LDA run on Mg3Zn5S8 (space group Pm) finished: harmonic mean of the directional hole effective masses = 0.473 m0
AM05 run on Sn3In2O6 (space group I4/mmm), on the lattice of Pb3In2O6 (remark: doubtful: the gap is so narrow that the bands may be inverted) finished: harmonic mean of the directional hole effective masses = 0.563 m0
PBEsol run on H₂CdTiO₄ (space group Pm) finished: harmonic mean of the directional hole effective masses = 1.054 m0
PBEsol run on Ag2TaNbO6 (space group R3), +3.6% biaxial strain in the (0001) plane (remark: doubtful) finished: harmonic mean of the directional hole effective masses = 2.862 m0
PBEsol run on ordered CaZr₀.₅Ti₀.₅O₃ (space group P4/mmm) (remark: doubtful) finished: harmonic mean of the directional hole effective masses = 1.433 m0
GLLB-SC run on YSc₂In₂N₅ (space group Immm) finished: harmonic mean of the directional hole effective masses = 0.538 m0
PBE run on MgSc₂O₄ (space group Fd3̄m) finished: harmonic mean of the directional hole effective masses = 1.154 m0
PBEsol run on YSc₂InN₄ (space group I4/mmm), uniaxial strain ε = -1.6% along [110] (remark: doubtful) finished: harmonic mean of the directional hole effective masses = 0.420 m0
LDA run on Ga₃SeS₂ (space group C2/m) finished: harmonic mean of the directional hole effective masses = 0.280 m0
GLLB-SC run on ordered Cd₀.₇₅Zn₀.₂₅Se (space group Cm) finished: harmonic mean of the directional hole effective masses = 0.293 m0
PBE+D3(BJ) run on Ba4MgZnAs4 (space group I222) (remark: doubtful) finished: harmonic mean of the directional hole effective masses = 0.372 m0
PBEsol run on ordered Al₀.₅In₀.₅GaO₃ (space group P3̄m1) (remark: doubtful) finished: harmonic mean of the directional hole effective masses = 1.821 m0
GLLB-SC run on Li2SrGeS4 (space group I-42m) finished: harmonic mean of the directional hole effective masses = 0.829 m0
PBE run on ScYGaN3 (space group C2/c) finished: harmonic mean of the directional hole effective masses = 0.290 m0, G_Hill = 90.01 GPa, Young's modulus E in the Hill approximation = 229.1 GPa
rev-vdW-DF2 run on AsI3 (space group R-3), at 4 GPa finished: harmonic mean of the directional hole effective masses = 0.586 m0
PW91 run on lead bromide (PbBr₂), atomically thin sheet (remark: doubtful) finished: harmonic mean of the directional hole effective masses = 2.442 m0
PBE+D3(BJ) run on ordered Ge₁.₅Si₁.₅N₄ (space group P6̄), uniaxial strain ε = +1% along [0001] finished: harmonic mean of the directional hole effective masses = 1.298 m0
rev-vdW-DF2 run on Se5S (space group P1), +2% uniaxial strain along [001] finished: harmonic mean of the directional hole effective masses = 0.326 m0, energy relative to the unstrained structure = 1.189 meV atom⁻¹, uniaxial stress (tension positive) = 0.856 GPa
PBE run on MgSn₅O₆ (space group P4mm) finished: harmonic mean of the directional hole effective masses = 1.244 m0
rev-vdW-DF2 run on ordered W₀.₇₅Mo₀.₂₅Se₂ (space group P6̄m2) finished: harmonic mean of the directional hole effective masses = 0.953 m0
PBEsol run on ordered Sr₀.₅Ca₀.₅O (space group P4/mmm) (remark: doubtful) finished: harmonic mean of the directional hole effective masses = 0.829 m0
PBE run on AgBiCl4, sheet, on the lattice of NaBiCl4 (remark: doubtful) finished: harmonic mean of the directional hole effective masses = 1.388 m0
vdW-DF-C09 run on ordered LiTa₀.₅Nb₀.₅O₃ (space group R3) finished: harmonic mean of the directional hole effective masses = 2.117 m0
r²SCAN+D3(BJ) run on Cu₆Hg₃As₄S₁₂ (space group R3) finished: harmonic mean of the directional hole effective masses = 0.311 m0
r²SCAN+D3(BJ) run on P-gold(I) bromide finished: harmonic mean of the directional hole effective masses = 0.696 m0
r²SCAN run on Si2CGe (space group I-42d), -1% biaxial strain in the (001) plane finished: harmonic mean of the directional hole effective masses = 0.847 m0, energy relative to the unstrained structure = 2.511 meV atom⁻¹, ⟨σ∥⟩ (tension positive) = -2.681 GPa
LDA run on InGaAlP₃ (space group Imm2), (001) in-plane biaxial strain of +3% finished: harmonic mean of the directional hole effective masses = 0.224 m0
PBE run on Mg₂CrSeO₈ (space group Amm2) (remark: doubtful) finished: harmonic mean of the directional hole effective masses = 2.133 m0
PBEsol run on GeSb2O6 (space group P-31m) finished: harmonic mean of the directional hole effective masses = 0.622 m0, G_Hill = 49.63 GPa, Young's modulus E in the Hill approximation = 129.7 GPa, elastic constant C11 = 250.3 GPa, elastic constant C12 = 127.6 GPa
PBEsol run on mercurous tungstate (Hg₂WO₄) (space group C2/c) finished: harmonic mean of the directional hole effective masses = 0.564 m0
r²SCAN run on Sc₂InAl₃Cd₃O₁₂ (space group Cm) (remark: doubtful) finished: harmonic mean of the directional hole effective masses = 3.611 m0
AM05 run on sodium hexafluoroantimonate (NaSbF₆) (space group Fm3̄m) (remark: doubtful) finished: harmonic mean of the directional hole effective masses = 5.001 m0